First-principles data

Calculations on the neutral Cd vacancy (V_Cd) (site 4 of 4) in monoclinic MgCd2S3 [#8] (36-atom cell, chemical potentials of the pure elements) with PET-OMat-S (machine-learned potential) yield a formation energy of 4.0 eV.
Calculations on neutral As on the Cd site (As_Cd) in tetragonal CdPbAs2 [#122] (32-atom cell, chemical potentials of the pure elements) with DFT (PBEsol) yield a formation energy of 1.1 eV.
Calculations on the neutral Ni vacancy (V_Ni) (next to 10 Ni and 2 Ti) in cubic TiNi7 [#225] (Ti-rich case, periodic cell with 32 atoms) with r2SCAN+rVV10 (remark: doubtful: it includes the strain energy of another functional's geometry) yield a formation energy of 1.6 eV.
With r2SCAN meta-GGA, we obtain for the neutral Te vacancy (V_Te) (site 1 of 2) in monoclinic Sc6PTe3Se2 [#12] (36-atom cell, chemical potentials of the pure elements) a formation energy of 3.7 eV.
With DFT (PBEsol), we obtain for the neutral Si vacancy (V_Si) (site 2 of 3) in tetragonal Zr2Pt3NiSi4 [#115] (40-atom cell, chemical potentials of the pure elements) a formation energy of 2.1 eV.
With DFT (PBEsol), we obtain for a neutral S vacancy (site 2 of 4) in TlCr5S8 [C2/m] (28-atom cell, from the pure elements) (remark: not the ground state; doubtful: it relaxed to a cell whose proportions differ from the given one's by over 8%) a formation energy of 3.1 eV.
Calculations on the neutral Ge vacancy (V_Ge) (4-fold site) in tetragonal Sr2Cu4InGe3 [#115] (30-atom cell, chemical potentials of the pure elements) with AM05 (remark: doubtful: it includes the strain energy of another functional's geometry) yield a formation energy of 1.5 eV.
Calculations on the neutral O vacancy (V_O) (6-fold site) in trigonal Ba3LaSn2O9 [#164] (30-atom cell, chemical potentials of the pure elements) with SevenNet-0 (machine-learned potential) yield a formation energy of 0.3 eV.
Calculations on neutral S on the Se site (S_Se) in monoclinic ordered Cd0.25Zn0.75S0.75Se0.25 [#8] (32-atom cell, chemical potentials of the pure elements) with r2SCAN+D3(BJ)-ATM yield a formation energy of -0.3 eV.
Calculations on a neutral O vacancy (site 1 of 3) in BaRuCoO5 [C2/c] (32-atom cell, from the pure elements) with HSE06 hybrid DFT (remark: doubtful: it includes the strain energy of another functional's geometry) yield a formation energy of 1.9 eV.
With DFT (PBEsol), we obtain for neutral Ni on the In site (Ni_In) in cubic Ni4AuIn [#216] (24-atom cell, chemical potentials of the pure elements) (remark: not the ground state; doubtful) a formation energy of 1.1 eV.
Calculations on the neutral In vacancy (V_In) (site 2 of 2) in rhombohedral ordered In0.5Ga0.5S0.75Se0.25 [#160] (32-atom cell, chemical potentials of the pure elements) with HSE06+D3(BJ) (remark: doubtful: it includes the strain energy of another functional's geometry) yield a formation energy of 3.4 eV.
Calculations on the neutral Zr vacancy (V_Zr) in a sheet of ZrSHBr (48-atom cell, chemical potentials of the pure elements) with DFT (PBEsol) yield a formation energy of 5.9 eV.
Calculations on a neutral Ta vacancy (site 2 of 7) in Ta13Nb3 [Amm2] (32-atom cell, Nb-rich) with r2SCAN+SOC (remark: doubtful: it includes the strain energy of another functional's geometry) yield a formation energy of 2.9 eV.
Calculations on the neutral K vacancy (V_K) in tetragonal K2TeI4 [#139] (28-atom cell, chemical potentials of the pure elements) with r2SCAN meta-GGA yield a formation energy of 3.6 eV.
Calculations on the neutral Se vacancy (V_Se) in hexagonal YTlSeTe [#187] (32-atom cell, chemical potentials of the pure elements) with PET-OMat-S (machine-learned potential) yield a formation energy of 3.9 eV.
With rVV10, we obtain for a neutral Se-on-Sn antisite (next to 1 S and 5 Se) in Sn2Ge2SSe7 [Pm] (24-atom cell, from the pure elements) a formation energy of 1.4 eV.
Calculations on neutral Mo on the vanadium site (Mo_V) in rhombohedral Ta2V3Mo [#166] (24-atom cell, chemical potentials of the pure elements) with DFT (PBEsol) yield a formation energy of 0.1 eV.
Calculations on the neutral In vacancy (V_In) (site 5 of 5) in monoclinic ordered In0.625Al0.375As [#6] (32-atom cell, chemical potentials of the pure elements) with r2SCAN meta-GGA (remark: doubtful: it includes the strain energy of another functional's geometry) yield a formation energy of 3.8 eV.
Calculations on neutral Cr on the Cu site (Cr_Cu) in rhombohedral Cu2Cr3SbSe8 [#166] (28-atom cell, chemical potentials of the pure elements) with DFT (PBEsol) yield a formation energy of 0.3 eV.
With DFT-LDA, we obtain for neutral Zn on the Cd site (Zn_Cd) in tetragonal CdZn2Se3 [#119] (30-atom cell, chemical potentials of the pure elements) (remark: doubtful: it includes the strain energy of another functional's geometry) a formation energy of 0.0 eV.
With vdW-DF3-opt2, we obtain for a neutral native Si interstitial (Si_i) in monoclinic Ca3Cu4Si2 [#12] (27-atom cell, chemical potentials of the pure elements) (remark: doubtful: it includes the strain energy of another functional's geometry) a formation energy of 0.0 eV.
Calculations on the neutral Cu vacancy (V_Cu) in tetragonal YCu2Ga2 [#139] (25-atom cell, chemical potentials of the pure elements) with PET-OMat-S (machine-learned potential) yield a formation energy of 0.6 eV.
Calculations on the neutral Zn vacancy (V_Zn) in tetragonal Tl2ZnSiTe4 [#121] (32-atom cell, chemical potentials of the pure elements) with WC (remark: doubtful: it includes the strain energy of another functional's geometry) yield a formation energy of 2.2 eV.
Calculations on the neutral Zr vacancy (V_Zr) in monoclinic ordered Hf0.25Zr0.5Ti0.25O2 [#12] (36-atom cell, chemical potentials of the pure elements) with r2SCAN meta-GGA yield a formation energy of 17.5 eV.
Calculations on a neutral Cs vacancy (site 4 of 4) in Cs4FeO3 [P-1] (32-atom cell, from the pure elements) with r2SCAN+rVV10 (remark: doubtful: it includes the strain energy of another functional's geometry) yield a formation energy of 1.2 eV.
Calculations on a neutral I interstitial in AgHg2I5 [P1] (32-atom cell, from the pure elements) with r2SCAN meta-GGA (remark: doubtful: it includes the strain energy of another functional's geometry) yield a formation energy of 0.4 eV.
Calculations on the neutral F vacancy (V_F) in trigonal NaSnGaF6 [#149] (27-atom cell, chemical potentials of the pure elements) with SevenNet-0 (machine-learned potential) yield a formation energy of 3.9 eV.
Calculations on the neutral Pt vacancy (V_Pt) (next to 1 Pt and 7 Sn) in rhombohedral Pt3Sn4 [#166] (Sn-rich case, periodic cell with 28 atoms) with PET-MAD-S 1.6 (machine-learned potential) yield a formation energy of 0.6 eV.
With DFT (PBEsol), we obtain for the neutral F vacancy (V_F) (site 3 of 3) in monoclinic KFeAgF6 [#5] (27-atom cell, chemical potentials of the pure elements) a formation energy of 2.2 eV.
Calculations on a neutral Si interstitial in Ca5InSi2 [Fmmm] (32-atom cell, from the pure elements) with HSE06 hybrid DFT (remark: doubtful: it includes the strain energy of another functional's geometry) yield a formation energy of 0.5 eV.
With r2SCAN meta-GGA, we obtain for a neutral H interstitial defect (H_i) in trigonal Zr6VSb2 [#157] (27-atom cell, chemical potentials of the pure elements) a formation energy of -0.7 eV.